Calculated properties

With PET-MAD-S 1.6 (machine-learned potential), we obtain for Ti4NbVSi4 (P4/m) a bulk modulus of 148 GPa.